Computed values

- gas-phase reaction MoH(NMe2)3 → Mo(NMe2)2 + HNMe2: ωB97M(2)//PBE0-D3(BJ) (remark: not checked against measurements; a ground state's spin is unsure) reaction enthalpy at 298 K 175.2 kJ/mol
- gas-phase reaction Al(N(CH3)2)2(MeCp) → Al(N(CH3)2)(MeCp) + N(CH3)2: optB88-vdW//PBE0-D3(BJ) (remark: not checked against measurements) reaction enthalpy at 298 K 330.5 kJ/mol
- the gas-phase reaction CH3NHCHCH2 → CH3NCHCH2 + H: CCSD(T)//PBE0-D3(BJ) (remark: not checked against measurements) reaction enthalpy at 298 K 357.6 kJ/mol
- insertion reaction Ti(CH3)Cl3 + SiH2 → Ti(SiH2Cl)(CH3)Cl2 in the gas phase: CCSD(T)//ωB97X-D3(BJ) (remark: the same calculation in ωB97M-V missed its lab check on transition metals' reaction enthalpies) enthalpy of reaction at 298 K -122.1 kJ/mol
- gas-phase reaction WF4 + NH3 → WF3(NH2) + HF: ωB97M-V//PBE0-D3(BJ) (remark: not checked against measurements) reaction enthalpy at 298 K 44.1 kJ/mol, ΔG_rxn at 298 K and 1 bar 44 kJ/mol, ΔG_rxn at 500 K and 1 bar 44 kJ/mol, ΔG_rxn at 700 K and 1 bar 44 kJ/mol
- protonolysis reaction ZnCl2(g) + H2O2(g) → Zn(OOH)Cl(g) + HCl(g): r2SCAN-D4//ωB97X-D3(BJ) enthalpy of reaction at 298 K 83.6 kJ/mol
- gas-phase reaction SeH(OH) → Se + H2O: CCSD(T)//PBE0-D3(BJ) (remark: not checked against measurements) reaction enthalpy at 298 K 70.3 kJ/mol
- gas-phase reaction SiBr4 → SiBr3 + Br: rev-vdW-DF2//PBE0-D3(BJ) reaction enthalpy at 298 K 345.1 kJ/mol
- the gas-phase reaction CH3CH(CH3)NCHCHNC(CH2)CH3 → CH3C(CH2)NCHCHNC(CH3)CH3 + H: rev-vdW-DF2//PBE0-D3(BJ) (remark: not checked against measurements) reaction enthalpy at 298 K 298.5 kJ/mol
- gas-phase reaction Al(CH3CH(CH3)O)(CH3)2 + SiH3OH → Al(OSiH3)(CH3)2 + CH3CH(CH3)OH, second reactant: a molecular model of a lone silanol, in its smallest model; surface modeled: silica: ωB97M-V//ωB97X-D3(BJ) (remark: not checked against measurements) enthalpy of reaction at 298 K -23.9 kJ/mol, ΔG of reaction at 100 °C and 1 bar -29.5 kJ/mol, ΔG of reaction at 200 °C and 1 bar -30.8 kJ/mol, ΔG of reaction at 300 °C and 1 bar -32.0 kJ/mol, ΔG of reaction at 400 °C and 1 bar -33.2 kJ/mol
- gas-phase reaction AsH2(vinyl) → AsH3 + C2H2: ωB97M(2)//PBE0-D3(BJ) (remark: not checked against measurements) reaction enthalpy at 298 K 142.4 kJ/mol
- gas-phase reaction HfCp2Cl2 + SiF(OH)(OSiH3)2 → Hf(OSiF(OSiH3)2)CpCl2 + CpH, second reactant: a molecular model of a silanol beside a fluoride; surface modeled: silica: r2SCAN-D4//ωB97X-D3(BJ) (remark: not checked against measurements) enthalpy of reaction at 298 K -29.0 kJ/mol
- the gas-phase insertion RuCl2(CO)3 + SiH2 → Ru(SiH2Cl)Cl(CO)3: ωB97M-V//ωB97X-D3(BJ) (remark: this method missed its lab check on transition metals' reaction enthalpies) enthalpy of reaction at 298 K -359.0 kJ/mol, ΔG of reaction at 100 °C and 1 bar -299.6 kJ/mol, ΔG of reaction at 200 °C and 1 bar -283.0 kJ/mol, ΔG of reaction at 300 °C and 1 bar -266.4 kJ/mol, ΔG of reaction at 400 °C and 1 bar -249.9 kJ/mol
- gas-phase reaction Al(CH2CHCH2)Cl2 → AlHCl2 + CH2CCH2: r2SCAN+rVV10//PBE0-D3(BJ) (remark: not checked against measurements) reaction enthalpy at 298 K 173.9 kJ/mol
- gas-phase reaction VCl4 + HF → VFCl3 + HCl: ωB97M(2)//PBE0-D3(BJ) (remark: not checked against measurements) reaction enthalpy at 298 K -4.7 kJ/mol
- the gas-phase reaction SiH3OCH(CH2N(CH3)2)(CH3) → CH3N(CH3)CH2C(CH3)O + SiH4: PBE0-D3(BJ) (remark: not checked against measurements) reaction enthalpy at 298 K 148.2 kJ/mol, molar reaction entropy at 298 K, 1 bar 168 J/(mol K)
- gas-phase reaction InH2(SiH3) → InH + SiH4: ωB97M(2)//PBE0-D3(BJ) (remark: not checked against measurements) reaction enthalpy at 298 K 21.6 kJ/mol
- gas-phase ligand exchange between PtF6 and AlH3 to form PtHF5 and AlH2F: r2SCAN-D4//ωB97X-D3(BJ) (remark: not checked against measurements; a species has a lower, rearranged form; strong spin-orbit coupling is left out) enthalpy of reaction at 298 K -262.9 kJ/mol
- gas-phase reaction HfCl4 + SiH(OSiH3)3 → HfHCl3 + SiCl(OSiH3)3, second reactant: a molecular model of a hydride; surface modeled: silica: ωB97M-V//ωB97X-D3(BJ) (remark: not checked against measurements) enthalpy of reaction at 298 K 89.6 kJ/mol, ΔG of reaction at 100 °C and 1 bar 77.7 kJ/mol, ΔG of reaction at 200 °C and 1 bar 74.9 kJ/mol, ΔG of reaction at 300 °C and 1 bar 72.2 kJ/mol, ΔG of reaction at 400 °C and 1 bar 69.4 kJ/mol
- IrH(CO)3 + SiH4 → IrH2(SiH3)(CO)3 (gas phase, oxidative addition): CCSD(T)//ωB97X-D3(BJ) (remark: the same calculation in ωB97M-V missed its lab check on transition metals' reaction enthalpies) enthalpy of reaction at 298 K -115.6 kJ/mol
- the gas-phase reaction SiH3(NSi2H6) + NH3 → SiH2(NH2)(NSi2H6) + H2, NSi2H6: disilylamido: PBE0-D3(BJ) reaction enthalpy at 298 K -50.3 kJ/mol, ΔS of reaction at T = 298 K and p = 1 bar -18 J/(mol K)
- the gas-phase ligand exchange MoCl5 + SiH2Cl2 → MoHCl4 + SiHCl3: r2SCAN-D4//ωB97X-D3(BJ) (remark: not checked against measurements) enthalpy of reaction at 298 K -26.0 kJ/mol
- gas-phase reaction RuOF2 → RuF2 + O: rev-vdW-DF2//PBE0-D3(BJ) (remark: not checked against measurements; a ground state's spin is unsure; spin-orbit coupling is treated only roughly) reaction enthalpy at 298 K 536.9 kJ/mol
- gas-phase reaction Bi(NiPr2)3 → BiH(NiPr2)2 + iPrN=CMe2: ωB97M(2)//PBE0-D3(BJ) (remark: not checked against measurements) reaction enthalpy at 298 K 54.8 kJ/mol